Calculated properties

wurtzite AlN [P63mc], Ga on Al's site next to a vacancy of Al, net spin 3 μB at charge 0 and 2 μB at charge -1; HISS (remark: from an extrapolated curve; such barriers missed their lab check, and real ones can be far lower); classical hole capture barrier at charge -1 from the configuration coordinate diagram: 1.15 eV
amorphous indium-zinc oxide (1:3 In:Zn), H atom (neighbours Zn at 1.76 Å (which has 3 O), Zn at 1.80 Å (3 O), Zn at 1.91 Å (3 O); nearest O at 2.77 and 2.84 Å) at an O vacancy holding two H (charge +2; as one H on metal and a hydroxyl; the missing O was bonded to 4 Zn; nearest metals Zn at 1.9 Å, Zn at 1.9 Å, Zn at 2.1 Å, Zn at 3.2 Å and Zn at 3.4 Å); LAK on r2SCAN geometries (remark: such values missed their lab check, which had only other elements; a learned potential made the glass); ²H C_Q: -0.038 MHz; quadrupolar asymmetry parameter ηQ: 0.56
bare Ti(0001) slab, N atom (in NH2; bonded to 2 H, and to 3 Ti of the surface) of the adsorbed product of the step NH3 → NH2* + H* (NH3 dissociates at a bond to H), coverage = 0.84/nm2; r2SCAN ΔSCF on r2SCAN+rVV10 geometries (remark: its lab check passed, but had no case like this; the product may have lower forms); N 1s core-level binding energy (CLBE, Fermi-level reference, aligned to one measured peak): 398.49 eV
Ni₃Si (trinickel silicide) [Pm3̄m, cubic], substitutional Pt impurity at the Ni site (Pt_Ni); PBEsol on r2SCAN geometries (remark: not checked against measurements); Pt impurity formation energy, referenced to bulk Pt and bulk Ni: 0.23 eV
the reaction CH2CCH2* → CH2CCH* + H* on Al-terminated NiAl(100); rev-vdW-DF2; stretched C-H bond length in the TS geometry (bond breaking): 1.67 Å; ν_imag of the transition state (magnitude, slab frozen): 926 cm-1; q_Bader(ads) at the TS: -2.36 e; ZPVE correction to the forward barrier height: -0.16 eV
hydroxylated monoclinic ZrO₂(1̄11) surface (4.5 bridging OH/nm²), C atom (bonded to 2 F and C) of intact adsorbed hexafluorobutadiene, coverage = 0.75/nm2; r2SCAN on r2SCAN+rVV10 geometries; ground-state QTAIM charge of C: 1.06 e; Bader charge on core-ionised C, counting the hole's positive charge: 0.27 e; adsorbate Bader electron gain in the core-hole state (overstates charge transfer): 0.21
an N vacancy near the interface of SiO2 on GaN(1-100), 1.7 Å into the GaN from interface 1, at a site bonded to 4 Ga, Fermi level at the VBM of GaN, against N2 molecules; HISS (remark: one site in one model; includes a wider rearrangement of the stack; not checked against measurements); formation energy (q = +3): -1.39 eV; formation energy (q = -1): 7.48 eV
HfB2 [P6/mmm], AlB2-type structure, in tension along [0001], other stresses relaxed; r2SCAN; tensile stress (true) at 1% extension: 4.13 GPa; tensile stress (true) at 2.5% extension: 10.0 GPa; tensile stress (true) at 5% extension: 19.2 GPa; tensile stress (true) at 7.5% extension: 27.1 GPa; tensile stress (true) at 10% extension: 34.1 GPa; tensile stress (true) at 12.5% extension: 40.0 GPa
product complex of the gas-phase protolysis Ru(MeCp)2 + CH3OH → Ru(CH3O)(MeCp) + MeCpH, singlet; MeCpH: 1-methylcyclopentadiene; ωB97M-V//ωB97X-D3(BJ) (remark: not checked against measurements); enthalpy change from the free reactants at 298 K: 140.5 kJ/mol
bare Si(001) slab with the (2×1) reconstruction, band of the wag of NH2 bonded to Ge (mixed with the Ge-N stretch of NH2 bonded to Ge; one mode per cell) at the reacting site after the step NH3(g) → NH2* + H* (at neighbouring atoms of two dimers in one row (bare Ge and bare Ge)), 2.4 nm² surface cell; PBEsol (remark: not checked against measurements; the product may have lower forms); IR intensity per cell with the field normal to the surface: 1.4 km/mol
GaAs (gallium arsenide), Ga–B complex (Ga_As–B_Ga), charge-state-specific ground-state geometry; HSE06; relaxation volume for q = -1, EF at the VBM: -17.9 Å3; defect relaxation volume in charge state -1 at EF = E_CBM: -36.6 Å3; min. slope of formation energy vs. (001) biaxial tensile strain across orientational variants of the defect, q = -1, EF = VBM: 65 meV/%; upper bound over defect orientations of the formation energy change per unit tensile biaxial strain in the (001) plane, charge -1, Fermi level at VBM: 106 meV/%; strain sensitivity of the defect formation energy under [110] uniaxial tensile stress, signed minimum over orientations (q = -1, Fermi level at VBM): 26 meV/%; maximum strain derivative of the defect formation energy over orientations, uniaxial tension along [110], charge state -1, Fermi level at the VBM: 75 meV/%
the aqueous equilibrium [Ce(H2O)8]³⁺ + CH4N2O ⇌ [Ce(CH4N2O)(H2O)7]³⁺ + H2O, ligand, in any protonation state: urea; ωB97M-V/C-PCM//B3LYP-D4 with no outer waters (remark: the same calculation in ωB97M-V/SMD missed its lab check); log10 of the complex formation constant at 25 °C: 2.9
α-cristobalite SiO₂(101) surface with 4.9 single silanol groups per nm², band of the rock of CH3 bonded to C (the lower in wavenumber of 2 such; 2 modes per cell) at the reacting site after the step O-H* + Hf(MeCp)2Me(OMe) → O-Hf(MeCp)2Me* + MeOH, 1.6 nm² surface cell; r2SCAN+rVV10 (remark: such values missed their lab check in r2SCAN+rVV10; the product may have lower forms); position of the band's lowest-lying mode in the harmonic approximation: 988 cm-1; highest harmonic frequency in the band: 994 cm-1
Ru(PF₃)₅ adsorbed on Ru(0001) with an O precoverage of 5.0 nm⁻², supercell area of 1.59 nm²; optB88-vdW//rev-vdW-DF2 (remark: the same calculation in rev-vdW-DF2 missed its lab check on clean surfaces); surface binding energy of the adsorbate, Eb (negative if bound): -0.93 eV; E_ads − E_ads(clean surface), positive if weaker: -0.19 eV
a Si dangling bond (backed by three Si) with B in place of the Si near the interface of SiO2 on Si0.75Ge0.25(001) strained to Si, 0.8 Å into the Si0.75Ge0.25 from interface 2; HISS (remark: one site in one model; not checked against measurements); passivation reaction energy (negative if exothermic) exchanging atoms with α-rhombohedral B and Si (Fermi level at mid-gap of Si0.75Ge0.25): 0.92 eV
the reaction SiH3Cl* → SiH2Cl* + H* on Co/Si-terminated CoSi(100) precovered with 13.7 Si per nm², 1.17 nm² cell; rev-vdW-DF2 (remark: this method missed its lab check on clean surfaces' barriers); reaction barrier measured from the adsorbed reactant: 0.54 eV; activation energy of the reverse reaction from the separately adsorbed products: 1.50 eV; apparent activation barrier, referenced to the gas-phase reactant: 0.18 eV
gas-phase dissociative electron attachment e⁻ + YCl3(NMe3) → YCl2(NMe3) + Cl⁻; r2SCAN-D4//ωB97X-D3(BJ) (remark: not checked against measurements); thermochemical threshold at 0 K: 2.13 eV
amorphous indium-zinc oxide (5:1 In:Zn), O atom (bonded to 3 In; 2.61 Å from the defect) at interstitial H (charge +1; as a hydroxyl; nearest metals In at 2.6 Å, In at 2.7 Å, In at 2.7 Å, In at 2.8 Å and In at 2.8 Å); LAK on r2SCAN geometries (remark: such values missed their lab check; a learned potential made the glass); ¹⁷O NMR quadrupolar coupling parameter C_Q: 4.34 MHz
4H-SiC (112̄0), clean, surface Si atom (bonded to 3 C, and to O of the adsorbate; level with the adsorbate-free surface's top heavy atom; one of 2 alike) beside reacted acetic acid (split into C2H3O2 (on C and Si) and H (on C)), coverage = 0.93/nm2; r2SCAN ΔSCF on r2SCAN+rVV10 geometries (remark: other products may be lower); Si 2p3/2 BE (vs. E_vac of the adsorbate-free surface, one-point calibration to experiment): 105.56 eV; silicon 2p3/2 core-electron binding energy shift (ΔCEBE) from the same level in the substrate: 0.03 eV; initial-state contribution to the Si 2p3/2 core-level shift relative to the substrate peak: -0.30 eV; final-state contribution to the Si 2p3/2 core-level shift relative to the substrate peak: 0.33 eV
(001)-oriented polar orthorhombic Hf₀.₅Zr₀.₅O₂ (space group Pca2_1) between short-circuited titanium-terminated TiN(111) electrodes, 8 cation planes thick, ordered alloy, rock-salt TiN strained to fit the film, abrupt single-domain model, polarization counted from cubic fluorite, with Zr in place of all the outermost cations at its top interface, polarized away from the top interface, at the interface that the polarization points toward; r2SCAN+rVV10 (remark: not checked against measurements; the film became distorted at an interface; the film reconstructed here); number of contacts from film O to electrode Ti, normalized by interface area: 22.7 per nm²; shortest distance from a film oxygen atom to an electrode titanium atom: 2.09 Å; mean interfacial bond length between film O and electrode Ti: 2.18 Å; number of contacts from film Hf to electrode Ti, normalized by interface area: 12.6 per nm²; shortest distance from a film hafnium atom to an electrode titanium atom: 2.86 Å; mean interfacial bond length between film Hf and electrode Ti: 3.27 Å
planar-constrained hexagonal h-GaN with 25% of the cations replaced by Ca and 12.5% by Nb, fully relaxed, single Ga₃₀Ca₁₂Nb₆N₄₈ SQS; r2SCAN+rVV10 (remark: not checked against measurements); cell parameter a: 3.542 Å; cell parameter c: 4.614 Å
F-covered monoclinic ZrO₂(1̄11), 18.0 F atoms/nm², reaction Zr(CH3CN)* + CH3CN(g) → Zr(CH3CN)2* at a top Zr atom (originally bonded to 6 F; already out on the surface, 6.4 Å from its lattice site), rebuilt surface geometry, in-plane cell area 1.33 nm²; rev-vdW-DF2//r2SCAN+rVV10 (remark: not checked against measurements; a state may be metastable; includes a rearrangement of the surface; the surface has many rebuilt forms, and lower ones may exist; the surface is metastable, as it has a lower form); ligand-uptake reaction energy: -1.22 eV
amorphous indium-gallium oxide (1:1 In:Ga), Ga atom (bonded to 4 O; 3.35 Å from the defect) at an O vacancy with one H 2.1 Å away (charge -1; as H on metal; the missing O was bonded to 3 Ga; the metals nearest to the vacant site are Ga at 1.7 Å, In at 1.7 Å, Ga at 2.7 Å, Ga at 3.3 Å and Ga at 3.4 Å); r2SCAN (remark: such values missed their lab check; a learned potential made the glass; metals trap two of the electrons, and in HSE06 such forms are almost never as stable as charge +1; includes a lasting rearrangement of the glass); ⁷¹Ga NMR quadrupolar coupling parameter C_Q: 22.5 MHz; quadrupolar asymmetry parameter ηQ: 0.64
pristine (11̄02) face of the α polymorph of Al₂O₃, ordered monolayer of the phosphonic acid C12H27O3P (R-PO(OH)2 → RPO3H* + H*, R = dodecyl, H* on a surface anion), 4.11 molecules per square nanometre, with 1 in the computational cell; BEEF-vdW on rev-vdW-DF2 geometries (remark: not checked against measurements); reaction energy per molecule relative to the uncoated surface and gas-phase molecules (negative = favorable): -4.14 eV